Simulation summary

- ScAl2Si in I-4m2: DFT-PBEsol bulk modulus B<sub>0</sub> 97 GPa
- rhombohedral SrAgCu<sub>2</sub> in R-3m, no. 166: MACE-MPA-0 (machine-learned potential) bulk modulus B<sub>0</sub> 44 GPa
- orthorhombic ordered In<sub>0.2</sub>Al<sub>0.8</sub>P in Imm2, no. 44: PET-OMat-S (machine-learned potential) bulk modulus B<sub>0</sub> 77 GPa
- cubic Cs<sub>2</sub>ZnGeCl<sub>6</sub> in Fm-3m, no. 225: DFT (LDA) bulk modulus B<sub>0</sub> 43 GPa
- tetragonal BaZrN<sub>2</sub> in I-42d, no. 122: DFT-PBEsol bulk modulus B<sub>0</sub> 85 GPa
- cubic MoZn<sub>4</sub> in Im-3m, no. 229: hybrid DFT (HSE06) (remark: doubtful) bulk modulus B<sub>0</sub> 47 GPa
- orthorhombic Mn<sub>4</sub>CN in Fdd2, no. 43: PET-OMat-S (machine-learned potential) bulk modulus B<sub>0</sub> 137 GPa
- HfAg2 in P4/nmm: hybrid DFT (HSE06) bulk modulus B<sub>0</sub> 98 GPa
- rhombohedral ordered ZnSe<sub>0.8</sub>Te<sub>0.2</sub> in R3m, no. 160: DFT-PBEsol bulk modulus B<sub>0</sub> 61 GPa
- trigonal Hf<sub>2</sub>ZrNbN<sub>4</sub> in P3m1, no. 156: DFT-PBEsol bulk modulus B<sub>0</sub> 288 GPa
- monoclinic Pd<sub>4</sub>Au in C2/m, no. 12: PET-OMat-S (machine-learned potential) bulk modulus B<sub>0</sub> 156 GPa
- tetragonal TaVSi<sub>2</sub>As<sub>2</sub> in P4mm, no. 99: PET-OMAD-S (machine-learned potential) bulk modulus B<sub>0</sub> 156 GPa
- Y2ZnSb in Amm2: DFT-PBEsol bulk modulus B<sub>0</sub> 74 GPa
- hexagonal NbPdGe in P-62m, no. 189: MACE-MPA-0 (machine-learned potential) bulk modulus B<sub>0</sub> 182 GPa
- BaTiAs2O8 in P-3m1: DFT-PBEsol bulk modulus B<sub>0</sub> 68 GPa
- orthorhombic AuBPAs in Pmm2, no. 25: PET-OMat-S (machine-learned potential) bulk modulus B<sub>0</sub> 106 GPa
- cubic MgSc<sub>2</sub>In in Fm-3m, no. 225: PET-OMAD-S (machine-learned potential) bulk modulus B<sub>0</sub> 59 GPa
- orthorhombic Rb<sub>2</sub>PdS<sub>2</sub> in Immm, no. 71: PET-OMat-S+D3(BJ) (machine-learned potential) bulk modulus B<sub>0</sub> 36 GPa
- tetragonal La<sub>4</sub>Co<sub>3</sub>IrGe<sub>4</sub> in I-42m, no. 121: DFT-PBEsol bulk modulus B<sub>0</sub> 69 GPa
- ZrPdCuSn in F-43m: PET-MAD-S 1.6 (machine-learned potential) bulk modulus B<sub>0</sub> 133 GPa
- rhombohedral ordered In<sub>0.8</sub>Ga<sub>0.2</sub>As<sub>0.6</sub>Sb<sub>0.4</sub> in R3m, no. 160: SOGGA bulk modulus B<sub>0</sub> 52 GPa
- BaCaAg4Si4 in Cmmm: DFT-PBEsol bulk modulus B<sub>0</sub> 83 GPa
- rhombohedral CsInC<sub>2</sub>S<sub>6</sub> in R-3, no. 148: DFT-PBEsol bulk modulus B<sub>0</sub> 24 GPa
- tetragonal AgAl<sub>4</sub> in I4/mmm, no. 139: DFT-PBEsol bulk modulus B<sub>0</sub> 92 GPa